DFT results

the gas-phase addition of HCOOH to MoOCl4 to form Mo(HCOO)(OH)Cl4 was studied in transition-state theory with Eckart tunneling on ωB97M-V//ωB97X-D3(BJ) (remark: not checked against measurements; may be far slower at low pressure), where its log10 of the rate constant in cm³ molecule⁻¹ s⁻¹ (100 °C, high-pressure limit) equals -29.9, its log10 of the rate constant in cm³ molecule⁻¹ s⁻¹ (200 °C, high-pressure limit) equals -26.6, its log10 of the rate constant in cm³ molecule⁻¹ s⁻¹ (300 °C, high-pressure limit) equals -24.5 and its log10 of the rate constant in cm³ molecule⁻¹ s⁻¹ (400 °C, high-pressure limit) equals -22.9.
the homogeneous gas-phase silylation step WOF4 + SiHCl3 → WO(SiCl3)F3 + HF was studied in transition-state theory with Eckart tunneling on r²SCAN-D4//ωB97X-D3(BJ) (ωB97X-V for some structures) (remark: not checked against measurements), where its log10 of the rate constant in cm³ molecule⁻¹ s⁻¹ (100 °C, high-pressure limit) equals -41.3, its log10 of the rate constant in cm³ molecule⁻¹ s⁻¹ (200 °C, high-pressure limit) equals -35.7, its log10 of the rate constant in cm³ molecule⁻¹ s⁻¹ (300 °C, high-pressure limit) equals -32.0 and its log10 of the rate constant in cm³ molecule⁻¹ s⁻¹ (400 °C, high-pressure limit) equals -29.4.
Within transition-state theory with Eckart tunneling on PBE0-D3(BJ)//ωB97X-D3(BJ), the metathesis reaction HfF4 + SiCl4 → HfClF3 + SiCl3F in the gas phase (remark: not checked against measurements; part of the path wasn't followed, so the barrier may be higher) is found to have a log10 of the rate constant in cm³ molecule⁻¹ s⁻¹ (100 °C, high-pressure limit) of -21.9, a log10 of the rate constant in cm³ molecule⁻¹ s⁻¹ (200 °C, high-pressure limit) of -20.3, a log10 of the rate constant in cm³ molecule⁻¹ s⁻¹ (300 °C, high-pressure limit) of -19.3 and a log10 of the rate constant in cm³ molecule⁻¹ s⁻¹ (400 °C, high-pressure limit) of -18.6.
Within transition-state theory with Eckart tunneling on PW6B95-D3(BJ)//ωB97X-D3(BJ), the gas-phase protolysis RhF6 + CH3CH2OH → Rh(CH3CH2O)F5 + HF (remark: the same calculation in ωB97M-V missed its lab check on rates; in ωB97M-V at 300 °C it's limited by collisions, so only an upper bound; needs a change of spin, so may be far slower; overstated, as the saddle lies below the reactants) is found to have a log10 of the rate constant in cm³ molecule⁻¹ s⁻¹ (100 °C, quartet path, high-pressure limit) of -9.4, a log10 of the rate constant in cm³ molecule⁻¹ s⁻¹ (200 °C, quartet path, high-pressure limit) of -9.4, a log10 of the rate constant in cm³ molecule⁻¹ s⁻¹ (300 °C, quartet path, high-pressure limit) of -9.4 and a log10 of the rate constant in cm³ molecule⁻¹ s⁻¹ (400 °C, quartet path, high-pressure limit) of -9.4.